Crystal, System, Functional, Remark, O-Mo bond distance [angstrom], Oxygen–zinc bond distance to the surface [angstrom], Vertical distance above the highest heavy atom of the adsorbate-free surface [angstrom]
bare wurtzite ZnO(10-10), "O atom (bonded to Mo, and to Zn of the surface) of intact adsorbed MoO2Cl2, coverage 0.75 per nm²", r²SCAN+rVV10, "partly dissociated, with a bond stretched by over 18%; at best metastable, as a reacted form is lower", 1.74, 1.98, 1.6